Calculated properties

| compound | case | theory | remark | result |
|---|---|---|---|---|
| AlP(110) contacted by Tb | - | r2SCAN with HSE06 band edges | this method failed a lab check: a barrier's change between two contacts on one III–V crystal; this method failed a lab check: a barrier's change between two nitrides or other such compounds on Si or Ge; 4f levels left out | ΦBn 0.50 eV; ΦBp 1.75 eV |
| Cmcm TiSi2(001)/I-42d CuInSe2(110) stack | - | r2SCAN+rVV10 | this method failed a lab check: work of separation | interfacial work of separation 1.13 J/m² |
| In0.25Ga0.75P0.3125Sb0.6875/InAs interface, (001) orientation, at the in-plane lattice constant of GaSb | - | HSE06+SOC | - | valence band discontinuity ΔEv (positive if higher in In0.25Ga0.75P0.3125Sb0.6875) 0.463 eV; calculated band gap Eg of InAs 0.263 eV |
| KBr(110)–RuAl(110) interface | - | r2SCAN+rVV10 with HSE06 band edges | - | ΦBn 2.01 eV |
| I-42d CdSnAs2(110) on I-42d AgGaTe2(110) | - | r2SCAN+rVV10 with HSE06 band edges | not checked against measurements | valence band discontinuity ΔEv (positive if higher in CdSnAs2) 0.02 eV; conduction band discontinuity ΔEc (positive if higher in CdSnAs2) -0.85 eV |
| Fd-3m HfW2(110)/Fm-3m Cs2PbCl6(110) stack | - | r2SCAN+rVV10 | this method failed a lab check: work of separation | interfacial work of separation 1.99 J/m² |
| Fd-3m YPt2(100) on top of P4/nmm WO3(001) | - | r2SCAN+rVV10 with HSE06 band edges | this method failed a lab check: a barrier's change between two metals on one substrate | ΦBn -0.72 eV; ΦBp 2.38 eV |
| a-BeO/GaN interface | - | dielectric-dependent PBE0 | a learned potential made the glass | calculated insulator band gap 8.335 eV |
| P4/mmm TiAlN2(001) [rock salt (100)] on top of R3c LiTaO3(11-20) | - | r2SCAN+rVV10 with HSE06 band edges | this method failed a lab check: a barrier's change between two metals on one substrate | ΦBn 0.31 eV; ΦBp 4.93 eV |
| P-3m1 Sb2Te(0001) on top of I4/mmm La2O2Te(102) | - | r2SCAN+rVV10 with HSE06 band edges | this method failed a lab check: a barrier's change between two metals on one substrate | ΦBn 2.33 eV; ΦBp 0.29 eV |
| I41md NbAs(001)/Ia-3 Ho2O3(100) stack | - | r2SCAN+rVV10 | - | shortest distance across the interface 1.87 Å; interface dipole 0.56 eV |
| I-42d AgGaTe2(110) on I-42d CuAlTe2(110) | - | r2SCAN+rVV10 with HSE06 band edges | not checked against measurements | valence band discontinuity ΔEv (positive if higher in AgGaTe2) 0.14 eV; conduction band discontinuity ΔEc (positive if higher in AgGaTe2) -0.91 eV |
| O_i at the CoSi2(111)/Si(111) interface, type A | 1.95×10¹⁴ cm⁻² | HSE06 | a lone dopant may differ; an idealized interface; the same calculation in r2SCAN failed its lab check | change in electron barrier height upon doping -0.09 eV |
| R-3m Ti5Al2C3(0001)/Pbcn CaNb2O6(010) stack | - | r2SCAN+rVV10 | this method failed a lab check: work of separation | interfacial work of separation 2.94 J/m² |
| WTeS on WTeSe | - | r2SCAN+rVV10 with HSE06 band edges | - | conduction band discontinuity ΔEc (positive if higher in WTeS) -0.445 eV |
| MgF2(110)–Cu(111) interface | - | r2SCAN+rVV10 with HSE06 band edges | - | ΦBn 3.00 eV |
| ZrSSe on WTeS | - | r2SCAN+rVV10 with HSE06 band edges | - | conduction band discontinuity ΔEc (positive if higher in ZrSSe) -0.541 eV |
| Pmn21 AgCd2GaS4(010)/R-3m TlErS2(0001) stack | - | r2SCAN+rVV10 | - | interfacial work of separation 0.31 J/m²; shortest distance across the interface 3.15 Å; interface dipole 1.16 eV |
| P4/nmm LaOF(001) on Fm-3m Ag(100) | - | r2SCAN+rVV10 | an idealized interface; this method failed its lab check | clamped-ion inverse interface capacitance 2.0 m²/F; clamped-ion EOT penalty 0.7 Å |
| VN(001)–Ga(010) interface | - | r2SCAN+rVV10 | - | interfacial work of separation 1.29 J/m²; work of adhesion (lesser of the work of separation and twice the metal surface energy) 1.29 J/m²; wetting angle 91 degrees; film–substrate separation 2.39 Å |
| R-3m NaYS2(0001)/R-3m KErTe2(0001) heterojunction | - | r2SCAN+rVV10 with HSE06 band edges | 4f levels left out | valence band discontinuity ΔEv (positive if higher in NaYS2) -1.59 eV; conduction band discontinuity ΔEc (positive if higher in NaYS2) -0.05 eV |
| R-3m KNdS2(10-14)/I-42d CdSnAs2(110) stack | - | r2SCAN+rVV10 | - | interfacial work of separation 0.51 J/m²; shortest distance across the interface 2.58 Å; interface dipole -1.05 eV |
| a-ZrO2–largely disordered Zr3Cd interface, interfacial oxygen 7 nm⁻² | - | r2SCAN | a learned potential made the glass; this method failed its lab check | metal gate effective work function 3.590 eV |
| Pm-3m TbMg(110)/R-3m Bi2Te3(0001) stack | - | r2SCAN+rVV10 | this method failed a lab check: work of separation | interfacial work of separation 1.71 J/m² |
| 1L GeS supported on VSe2 | - | r2SCAN+rVV10 | - | unrelaxed work of separation W_sep 0.342 J/m²; vertical separation dz at the interface 3.143 Å; contact work function 5.216 eV; shift of the vacuum level caused by the 2D overlayer -0.172 eV |
| Pm-3m ScAl3(100)/Fm-3m PbS(100) stack | - | r2SCAN+rVV10 | this method failed a lab check: work of separation | interfacial work of separation 1.67 J/m² |
| Al0.625Ga0.375As0.125P0.875/GaP0.5As0.5 interface, (110) orientation, at the in-plane lattice constant of Al0.375Ga0.625P | - | HSE06+SOC | - | conduction band discontinuity ΔEc (positive if higher in GaP0.5As0.5) 0.288 eV; valence band discontinuity ΔEv (positive if higher in Al0.625Ga0.375As0.125P0.875) -0.651 eV; calculated band gap Eg of Al0.625Ga0.375As0.125P0.875 2.087 eV; calculated band gap Eg of GaP0.5As0.5 1.723 eV |
| Zn(0001) on YF3(111) (β-YF3 structure) | - | r2SCAN+rVV10 with HSE06 band edges | - | ΦBn 3.99 eV |
| 6H-SiC(000-1) contacted by ZrSi2 | - | r2SCAN | - | interfacial energy γ 1.72 J/m² |
| Zr in place of Ti at the interface of C49-TiSi2(010) on Si(001) | 0.84×10¹⁴ per cm² | r2SCAN | an idealized interface; this method failed its lab check | change in electron barrier height upon doping 0.01 eV |
| P63/mmc WSe2(0001)/I41/amd BaCu2O2(100) stack | - | r2SCAN+rVV10 | - | interfacial work of separation 0.53 J/m²; shortest distance across the interface 2.45 Å; interface dipole 0.38 eV |
| amorphous Hf0.6Zn0.4O0.97N0.42 on Si | - | dielectric-dependent PBE0 | a learned potential made the glass; this method failed its lab check | calculated insulator band gap 3.861 eV |